{"formula": "Bi3CoCu", "sg": "P6_3mc", "xc": "r2SCAN", "mean atomic volume [Å^3/atom]": 22.8}
{"formula": "Fe2Na6O5", "sg": "Cm", "xc": "r2SCAN", "formation energy [eV per atom]": -1.51}
{"formula": "Bi8PdRh2Zn", "sg": "Cmmm", "xc": "r2SCAN", "mean atomic volume [Å^3/atom]": 26.1}
{"formula": "C4H12Br4FeAs", "sg": "F-43m", "case": "applied [001]–[110] shear of +1.5%", "xc": "r²SCAN+rVV10", "hole effective mass m_h* harmonically averaged over directions [m0]": 1.304, "maximum local spin moment [μ_B]": 3.861}
{"formula": "Co2FeRh", "sg": "Pnma", "xc": "v2-sregTM", "mean density of states in a window of roughly ±0.4 eV centred on E_F [states/eV per atom]": 1.259, "DOS spin polarization near E_F [%]": -26.77, "maximum local spin moment [μ_B]": 2.691}
{"formula": "CaO10SrTi4", "sg": "P1", "case": "-3% biaxial strain in (100), no Poisson relaxation", "xc": "PBEsol", "elastic strain energy [meV per atom]": 19.70, "mean in-plane stress σ_∥ (positive = tensile) [GPa]": -8.375}
{"formula": "CdIn5Zn2", "sg": "I4/mmm", "xc": "r2SCAN", "mean atomic volume [Å^3/atom]": 22.8}
{"formula": "MgSe4Zn3", "sg": "P-4m2", "xc": "SCAN+rVV10", "conduction-band effective mass [m0]": 0.14}